Calculated properties

r2SCAN+rVV10 run on reconstructed clean β-Si3N4(0001) surface after replacement of 4.0 N atoms per nm² with 3 F each, 1.50 nm² supercell (remark: a rebuilt layer, which a real surface needn't reach; from a provisional projection) finished: average F–Si ICOHP of added F bonded to 1 Si = -9.11 eV, mean fluorine–silicon bond order (ICOBI) for added fluorine bound to 1 Si = 0.68
r2SCAN-D4/SMD//B3LYP-D4 run on the aqueous cleavage of the Si-O bond of Si(OH)3-OSiH3 (a cluster model of SiO2) by F⁻, 4 further explicit waters, etchant at 1 mol/L, associative path (remark: this method missed its lab check) finished: ΔG_RC relative to isolated reactants (T = 25 °C) = -3.0 kJ/mol, activation free energy from the separated reactants to the first transition state (Si–F bond formation) at 25 °C = 31.4 kJ/mol, ΔG(INT) vs. separated reactants (adduct, 25 °C) = 15.8 kJ/mol, ΔG(isolated reactants → transition state 2) for cleavage of the Si–O bond at 25 °C = 46.1 kJ/mol, Gibbs free energy of the product complex relative to the separated reactants at 25 °C = 8.1 kJ/mol
PBE0-D3(BJ) on r2SCAN+rVV10 geometries run on a-Ga2O3, reaction Ga-O + H2O → Ga-OH + H-O of one molecule with one Ga-O bond, attack on the Ga of an GaO5 unit at one 1.89 Å bond chosen for a low saddle point, leaving O shared by 3 Ga at 103° and 118° to that bond (remark: barely checked against measurements; a learned potential made the glass; other bonds change too; probably about 0.2 eV too low, to judge by coupled cluster on molecules; the search is unsure in glasses with a metal; next to no barrier is left with zero-point energy) finished: energy barrier relative to the most stable pre-reaction complex at the bond = 0.01 eV
PBEsol run on monoclinic (P21/c) ZrO2 with La on 12.5% of the cation sites and compensating vacancies on 3.12% of the O sites, with the dopants filling adjacent cation planes in turn, normal to the polar phase's c axis, stress-free, Zr28La4O62 cell (remark: not checked against measurements) finished: calculated E_gap (counting any defect levels) = 3.7 eV
transition-state theory with Eckart tunneling on PW6B95-D3(BJ)//ωB97X-D3(BJ) run on protolytic cleavage of a ligand from MoF6 by HN(CH3)2 yielding Mo(N(CH3)2)F5 and HF in the gas phase (remark: the same calculation in ωB97M-V missed its lab check on rates) finished: log10 of the bimolecular rate constant in cm³/(molecule·s) at 100 °C (high-pressure limit) = -21.5, log10 of the bimolecular rate constant in cm³/(molecule·s) at 200 °C (high-pressure limit) = -20.1, log10 of the bimolecular rate constant in cm³/(molecule·s) at 300 °C (high-pressure limit) = -19.0, log10 of the bimolecular rate constant in cm³/(molecule·s) at 400 °C (high-pressure limit) = -18.3
r2SCAN+rVV10 run on hexafluoroacetylacetone (enol) adsorbed on bare Cu(111), coverage 1.14 × 10¹⁴ cm⁻², molecular state finished: slab deformation energy = 0.21 eV, ΔE_def of the adsorbate = 2.15 eV, interaction energy of the deformed adsorbate and surface = -3.14 eV, E_ads,nl (nonlocal dispersion part of the adsorption energy) = -0.77 eV
r2SCAN run on amorphous Ga-Zn-O with Ga:Zn = 1:5, O atom (bonded to 4 Zn; 3.74 Å from the defect) at an O vacancy (charge +2; the missing O was bonded to 4 Zn; nearest metals Zn at 2.4 Å, Zn at 2.5 Å, Zn at 2.5 Å, Zn at 2.7 Å and Zn at 3.6 Å) (remark: such values missed their lab check; a learned potential made the glass) finished: ¹⁷O quadrupolar coupling constant C_Q = 2.80 MHz, quadrupole asymmetry parameter η = 0.67
a mean-field microkinetic model on RPBE//rev-vdW-DF2 (worse than guessing on published processes) run on thermal (plasma-free) ALD of Rh on Rh(111), Rh(acac)(CO)2 + N2O chemistry, doses: 10 Pa for 2 s then 100 Pa for 10 s, with 5 s purges, acac: acetylacetonate (remark: this model missed its lab check; the model has no sink for the precursor's carbon, so any that stays limits growth; self-limited growth, with solid C favoured) finished: net Rh loading per cycle at T = 300 °C = 0.29 atoms/nm²
RPBE//r2SCAN+rVV10 run on Br-covered Pt(111) at a coverage of 11.2 Br atoms/nm², starting from the clean surface, removal of one surface atom as PtBr2(g), 0.80 nm² supercell (remark: not checked against measurements; a rebuilt layer, which a real surface needn't reach; an upper bound; r2SCAN+rVV10's magnetism here may be an artefact) finished: ΔE_removal at the most favorable site found, with any ligands drawn from the surface = 1.48 eV
RPBE//r2SCAN+rVV10 run on hydroxylated monoclinic HfO2(001), with 7.6 bridging OH per nm², etch step *Hf + *OH + HCl(g) + H2O(g) → *Hf-Cl + H2O(g) + H2O(g) (HCl turning OH into H2O, with H2O as the proton's relay), 1.06 nm² supercell (remark: not checked against measurements; a better way to the gas may need less; no saddle was found) finished: effective activation energy E_a,eff (largest uphill climb from any state to a later one, desorption included) = 0.63 eV
r2SCAN on r2SCAN+rVV10 geometries run on a-GeS2, reaction Ge-S + H2O → Ge-OH + H-S of one molecule with one Ge-S bond, one representative site, d(Ge–S) = 2.26 Å, ∠Ge–S–Ge = 82°, attacked Ge bound to 4 S, leaving S to 2 Ge (remark: not checked against measurements; a learned potential made the glass) finished: pre-reactive complex energy relative to the separated reactants (free molecule and empty glass) = 0.13 eV
LAK with a full core hole on r2SCAN geometries run on amorphous In-Ga-Zn-O (In:Ga:Zn = 2:1:2), O atom (neighbours Zn at 1.85 Å (which has 4 O), Zn at 1.90 Å (4 O), In at 2.11 Å (5 O)), defect-free, melt-quenched sample 4, broadened by 1 eV, energy scale aligned to the experimental peak of ZnO (remark: not checked against measurements; a learned potential made the glass) finished: O K-edge absorption cross section at the 1st of 3 peaks = 1.05 Mb, O K-edge XANES peak height (absolute cross section, 2nd of 3 peaks) = 0.45 Mb, σ_peak (O K-edge XAS, peak 3 of 3) = 0.39 Mb
r2SCAN run on amorphous In-Zn oxide (In:Zn = 1:1), O atom (bonded to 2 In and 2 Zn; 3.76 Å from the defect) at an O vacancy (charge +2; the missing O was bonded to 2 In and 2 Zn; nearest metals Zn at 2.1 Å, In at 2.3 Å, In at 2.5 Å, Zn at 3.0 Å and Zn at 3.1 Å) (remark: not checked against measurements; a learned potential made the glass; without the cell's charged background, about 0.2 eV higher per unit of positive charge; with the core hole its sign may differ) finished: O 1s XPS binding energy shift (initial-state approximation) referenced to the mean of all O sites in the defect-free film = -0.58 eV, initial-state O 1s core-level binding energy shift relative to the same atom in the defect-free structure = -0.13 eV
rev-vdW-DF2//r2SCAN+rVV10 run on AlN(0001) with 0.75 ML NH2 + 0.25 ML NH3 on the surface Al atoms, reaction RuCpEt(CO)2 → Ru(C5H5)Et(CO)* + CO (RuCpEt(CO)2 = dicarbonyl(cyclopentadienyl)(ethyl)ruthenium), surface cell area 1.00 nm² (remark: r2SCAN+rVV10 missed its lab check on barriers; a lower path may exist; the polar slab has an unscreened field) finished: surface reaction barrier starting from the adsorbed state = 2.21 eV, E_TS relative to the separated reactants = 1.68 eV
HSE06 on r2SCAN+rVV10 geometries run on wurtzite GaN with B on 4.17% of the cation sites, (0001) film at +3% biaxial strain, one quasi-random Ga46B2N48 cell (remark: this method missed its lab check) finished: calculated E_gap (counting any defect levels) = 3.0 eV
r2SCAN run on amorphous In-Zn-O with In:Zn = 5:1, O atom (bonded to 3 In; 3.49 Å from the defect) at interstitial H (charge +1; as a hydroxyl; nearest metals In at 2.5 Å, In at 2.7 Å, In at 2.8 Å, In at 2.8 Å and In at 2.9 Å) (remark: such values missed their lab check; a learned potential made the glass) finished: ¹⁷O quadrupolar coupling constant C_Q = 4.78 MHz, quadrupole asymmetry parameter η = 0.76
r2SCAN+rVV10 run on adsorbate-free Ru (0001) facet, surface Ru atom (bonded to 9 Ru, and to Cl of the adsorbate; level with the adsorbate-free surface's top heavy atom; one of 3 alike) beside intact adsorbed SiHCl3, surface coverage 0.99 nm⁻² (remark: at best metastable, as a reacted form is lower) finished: shortest Ru–Ru bond length = 2.58 Å, longest Ru–Ru bond = 2.75 Å, substrate–adsorbate bond distance d(Ru–Cl) = 2.68 Å
RPBE run on CoSi2 (cobalt disilicide) [#225], CaF2-type, [100] compression, all other stresses relaxed to zero finished: true compressive stress at 0.8% compression = 0.96 GPa, true compressive stress at 2% compression = 2.58 GPa, true compressive stress at 4% compression = 5.76 GPa, true compressive stress at 6% compression = 9.74 GPa, true compressive stress at 8% compression = 14.7 GPa, true compressive stress at 10% compression = 20.7 GPa
RPBE ΔSCF on r2SCAN+rVV10 geometries run on adsorbate-free Mo (110) facet, surface Mo atom (bonded to 10 Mo, and to Cl and Ti of the adsorbate; 0.1 Å below the adsorbate-free surface's top heavy atom; one of 2 alike) beside intact adsorbed TiCl4, surface coverage 0.89 nm⁻² (remark: its lab check passed, but had no case like this; partly dissociated, with a bond stretched by over 18%; at best metastable, as a reacted form is lower) finished: Mo 3d5/2 binding energy (referenced to the Fermi level, calibrated to one measured line) = 227.54 eV, Mo 3d5/2 BE shift from the substrate signal = -0.35 eV
r2SCAN run on amorphous In-Ga-Zn-O (In:Ga:Zn = 2:1:1), Ga atom (bonded to 4 O; 3.39 Å from the defect) at interstitial H (charge +1; as a hydroxyl; nearest metals Zn at 2.4 Å, Ga at 2.5 Å, In at 2.7 Å, Zn at 2.8 Å and Ga at 3.1 Å) (remark: such values missed their lab check; a learned potential made the glass) finished: NQCC C_Q for Ga-71 = 23.2 MHz, quadrupole asymmetry parameter η = 0.65
PBE0-D3(BJ) run on the gas-phase reaction BMe2F → BMeF + Me (remark: not checked against measurements) finished: reaction enthalpy for bond cleavage at 298 K = 431.8 kJ/mol, reaction entropy at a temperature of 298 K and a pressure of 1 bar = 164 J/(mol K)
PBE0-D3(BJ)//ωB97X-D3(BJ) run on gas-phase SiH2Cl2 activation by IrH(CO)3 through oxidative addition to yield IrH2(SiHCl2)(CO)3 (remark: the same calculation in ωB97M-V missed its lab check on transition metals' reaction enthalpies) finished: ΔH_rxn at 298 K = -133.2 kJ/mol
DD-r2SCAN run on diamond cubic silicon, complex of a carbon substitutional and an arsenic substitutional, spin magnetic moments of 0 and 1 μB in charge states +1 and 0, respectively (remark: the pair isn't bound at some charges; such values missed their lab check) finished: relaxation energy in charge state +1, from the equilibrium geometry of charge state 0 = 0.59 eV, S (q = +1, from the q = 0 geometry) = 18, energy of the effective phonon mode at charge +1, 1D configuration coordinate for the +1/0 transition = 34 meV, energy of the effective phonon mode at charge 0, 1D configuration coordinate for the +1/0 transition = 21 meV
RPBE run on La adatom on Al/La-terminated C15 Al2La(111), surface atoms repositioned to the most stable arrangement identified in the cell of the ideal termination (remark: not checked against measurements) finished: effective formation energy for the stoichiometric composition of the bulk at 300 °C, relative to that bulk = 0.04 eV
CCSD(T)//PBE0-D3(BJ) run on gas-phase reaction TiCp(OMe)3 + HF → TiCpF(OMe)2 + MeOH (remark: not checked against measurements) finished: enthalpy of reaction at 298 K = -38.9 kJ/mol
r2SCAN+rVV10 run on anatase-phase TiO2, (001) film strained 50% of the way to the lattice of SrVO3, space group I41/amd, the ideal anatase cell's axes a ≤ b (remark: this method missed its lab check; r2SCAN+rVV10 missed a lab check of how strain shifts anatase's soft mode) finished: soft TO mode frequency for E ∥ a = 226 cm^-1, soft-mode frequency ω_s in the b direction = 226 cm^-1, c-axis soft-mode frequency = 344 cm^-1, fraction of the a-axis ionic permittivity due to the soft mode = 0.87, ratio of the soft-mode dielectric strength to the ionic permittivity along b = 0.87, relative contribution of the soft mode to the lattice dielectric constant along c = 1
a collision-limit estimate on ωB97M-V//PBE0-D3(BJ) with Lindemann falloff run on gas-phase reaction Co(acac)3 → Co(acac)2 + acac, acac: acetylacetonate (remark: not checked against measurements; the products need a change of spin) finished: log k upper limit (base 10, k in s⁻¹) at 300 °C and 100 Pa N2 = 6.5
HSE06 run on TiN(111)/a-HfO2/TiN(111) stack with 5.2 additional O atoms per nm² (remark: one small model of the interface; run without spin) finished: electrons gained by the electrode per interface area (QTAIM/Bader) = -10.43 per nm²
r2SCAN run on amorphous InGaZnO4, O atom (bonded to 1 Ga and 2 Zn; to 1 In, 1 Ga and 2 Zn without the defect; 3.21 Å from the defect) at an O vacancy holding one H (charge -1; as H on metal; the missing O was bonded to 3 In and 1 Zn; nearest metals Zn at 1.5 Å, Zn at 1.7 Å, Zn at 1.8 Å, Zn at 2.4 Å and Zn at 3.2 Å) (remark: such values missed their lab check; a learned potential made the glass; metals trap two of the electrons, and in HSE06 such forms are almost never as stable as charge +1; includes a lasting rearrangement of the glass) finished: ¹⁷O quadrupolar coupling constant C_Q = -4.06 MHz, quadrupole asymmetry parameter η = 0.62
harmonic transition-state theory on r2SCAN+rVV10//rev-vdW-DF2 run on Al(CH3CH(CH2)CH3)Cl dissociation to Al(CH3CH(CH2)CH3) + Cl on γ-TiAl(110) (Al-terminated, all species adsorbed) (remark: the same calculation in rev-vdW-DF2 missed its lab check on barriers; the slab's lower magnetic state isn't used) finished: log10(k_f/s⁻¹) at 200 °C = 10.4, log10(k_f/s⁻¹) at 300 °C = 10.7, log10(k_f/s⁻¹) at 400 °C = 11.0, log10 of the reverse reaction rate per site in s⁻¹ at unit coverages and 300 °C = 11.9
PBE0-D3(BJ)//ωB97X-D3(BJ) run on post-reaction complex of the ligand exchange Ta(CH3)3Cl2 + AlH3 → TaH(CH3)3Cl + AlH2Cl in the gas phase, calculated as a singlet (remark: not checked against measurements) finished: H − H(separated reactants) at 298 K = -119.3 kJ/mol
r2SCAN+rVV10 run on tetragonal P4mm BaTiO3(001) ferroelectric capacitor with Pt(001) electrodes under short-circuit boundary conditions, 17 cation planes thick, ending in TiO2, at -3% biaxial strain, fcc Pt strained to fit the film, abrupt single-domain model, planes counted from the interface that the polarization points away from (remark: not checked against measurements) finished: N(E_F) in cation plane 1 = 0.083 per eV per cation, N(E_F) in cation plane 2 = 0.0070 per eV per cation, N(E_F) in cation plane 3 = 0.0029 per eV per cation, N(E_F) in cation plane 4 = 7.8e-05 per eV per cation, N(E_F) in cation plane 5 = 9.2e-05 per eV per cation, N(E_F) in cation plane 6 = 1.6e-06 per eV per cation